DFT results

crystal & symmetry & functional & result \\
\hline
Ge1 Nb1 Ni1 & I4/mmm, No. 139 & MACE-MPA-0 (machine-learned potential) & elastic modulus C44 61.10 GPa; polycrystalline Poisson's ratio ν (Hill average) 0.334; polycrystalline longitudinal elastic wave velocity v_l 5.709 km s⁻¹; transverse sound velocity v_t of the polycrystalline aggregate 2.849 km s⁻¹; θ_D^el 390.8 K \\
ordered MgSe0.5Te0.5 & P4/mmm, No. 123 & PET-OMat-S (machine-learned potential) & elastic modulus C44 33.39 GPa; polycrystalline Poisson's ratio ν (Hill average) 0.235; polycrystalline longitudinal elastic wave velocity v_l 4.806 km s⁻¹; transverse sound velocity v_t of the polycrystalline aggregate 2.827 km s⁻¹; θ_D^el 323.7 K \\
Ga1 In2 Lu2 N5 & R-3m, No. 166 & MACE-MPA-0 (machine-learned potential) & elastic modulus C44 78.14 GPa; polycrystalline Poisson's ratio ν (Hill average) 0.280; polycrystalline longitudinal elastic wave velocity v_l 5.367 km s⁻¹; transverse sound velocity v_t of the polycrystalline aggregate 2.967 km s⁻¹; θ_D^el 426.1 K \\
Al2 Cu3 Ni1 & P-3m1, No. 164 & EAM (force field) & elastic modulus C44 22.76 GPa; polycrystalline Poisson's ratio ν (Hill average) 0.362; polycrystalline longitudinal elastic wave velocity v_l 4.237 km s⁻¹; transverse sound velocity v_t of the polycrystalline aggregate 1.972 km s⁻¹; θ_D^el 278.7 K \\
La3Rh2In3 & P-62m & PET-OMAD-S (machine-learned potential) & elastic modulus C44 28.50 GPa; polycrystalline Poisson's ratio ν (Hill average) 0.378; polycrystalline longitudinal elastic wave velocity v_l 3.362 km s⁻¹; transverse sound velocity v_t of the polycrystalline aggregate 1.490 km s⁻¹; θ_D^el 172.3 K \\
Cd1 Mg2 O5 Zn2 & R3m, No. 160 & MACE-MPA-0 (machine-learned potential) & elastic modulus C44 30.52 GPa; polycrystalline Poisson's ratio ν (Hill average) 0.346; polycrystalline longitudinal elastic wave velocity v_l 5.803 km s⁻¹; transverse sound velocity v_t of the polycrystalline aggregate 2.819 km s⁻¹; θ_D^el 399.3 K \\
Mg1 Nb1 Ni2 & P4/mmm, No. 123 & DFT-LDA & elastic modulus C44 103.4 GPa; polycrystalline Poisson's ratio ν (Hill average) 0.308; polycrystalline longitudinal elastic wave velocity v_l 5.619 km s⁻¹; transverse sound velocity v_t of the polycrystalline aggregate 2.960 km s⁻¹; θ_D^el 417.3 K \\
Ba1 Ca2 Sb2 & P-3m1, No. 164 & PET-MAD-S 1.6+D3(BJ) (machine-learned potential) & elastic modulus C44 26.40 GPa; polycrystalline Poisson's ratio ν (Hill average) 0.246; polycrystalline longitudinal elastic wave velocity v_l 3.804 km s⁻¹; transverse sound velocity v_t of the polycrystalline aggregate 2.208 km s⁻¹; θ_D^el 216.5 K \\
Ag1 Si1 Zr2 & P4/mmm, No. 123 & GGA-PBEsol & elastic modulus C44 65.72 GPa; Drude plasma energy ħω_p averaged over directions 4.686 eV; unscreened plasma energy in the basal plane 5.339 eV; intraband plasma frequency ω_p (E ∥ c) 2.974 eV; direction-averaged ρλ 10.76 10⁻¹⁶ Ω m²; ρλ figure of merit for basal-plane transport 8.360 10⁻¹⁶ Ω m² \\
Pb7 Se8 Sn1 & P4/mmm, No. 123 & GGA-PBEsol & elastic modulus C44 17.20 GPa; polycrystalline Poisson's ratio ν (Hill average) 0.267; polycrystalline longitudinal elastic wave velocity v_l 3.401 km s⁻¹; transverse sound velocity v_t of the polycrystalline aggregate 1.917 km s⁻¹; θ_D^el 208.6 K \\
Ag2 In1 Sb1 & R-3m, No. 166 & GGA-PBEsol & elastic modulus C44 7.00 GPa; G_VRH 7.02 GPa; isotropic Young's modulus in the Voigt–Reuss–Hill (VRH) scheme 20.38 GPa; polycrystalline Poisson's ratio ν (Hill average) 0.452; polycrystalline longitudinal elastic wave velocity v_l 3.057 km s⁻¹; transverse sound velocity v_t of the polycrystalline aggregate 0.906 km s⁻¹ \\
ordered W0.5Mo0.5Ru & P4/mmm, No. 123 & PET-OMAD-S (machine-learned potential) & elastic modulus C44 133.0 GPa; polycrystalline Poisson's ratio ν (Hill average) 0.343; polycrystalline longitudinal elastic wave velocity v_l 5.654 km s⁻¹; transverse sound velocity v_t of the polycrystalline aggregate 2.766 km s⁻¹; θ_D^el 379.8 K \\
Cu2 P1 & Fm-3m, No. 225 & GGA-PBEsol & elastic modulus C44 61.68 GPa; Drude plasma energy ħω_p averaged over directions 7.059 eV; direction-averaged ρλ 8.136 10⁻¹⁶ Ω m²; polycrystalline Poisson's ratio ν (Hill average) 0.334; polycrystalline longitudinal elastic wave velocity v_l 5.630 km s⁻¹; transverse sound velocity v_t of the polycrystalline aggregate 2.812 km s⁻¹ \\
C1 Cu2 Ru2 Y1 & P4/mmm, No. 123 & SevenNet-0 (machine-learned potential) & elastic modulus C44 9.62 GPa; polycrystalline Poisson's ratio ν (Hill average) 0.414; polycrystalline longitudinal elastic wave velocity v_l 4.908 km s⁻¹; transverse sound velocity v_t of the polycrystalline aggregate 1.884 km s⁻¹; θ_D^el 259.5 K \\
Zn2Si & P-3m1 & GGA-PBEsol & elastic modulus C44 17.22 GPa; Drude plasma energy ħω_p averaged over directions 11.83 eV; unscreened plasma energy in the basal plane 11.73 eV; intraband plasma frequency ω_p (E ∥ c) 12.03 eV; direction-averaged ρλ 5.634 10⁻¹⁶ Ω m²; ρλ figure of merit for basal-plane transport 5.660 10⁻¹⁶ Ω m² \\
Fe2 Na2 O1 Te2 & I4/mmm, No. 139 & CHGNet 0.3.0 (machine-learned potential) & elastic modulus C44 5.97 GPa; polycrystalline Poisson's ratio ν (Hill average) 0.367; polycrystalline longitudinal elastic wave velocity v_l 3.454 km s⁻¹; transverse sound velocity v_t of the polycrystalline aggregate 1.583 km s⁻¹; θ_D^el 193.3 K \\